Computed values

formula & space group & method & atomic volume [Å³/atom] \\
\hline
CoNi3 & I4/mmm & r2SCAN meta-GGA & 10.6 \\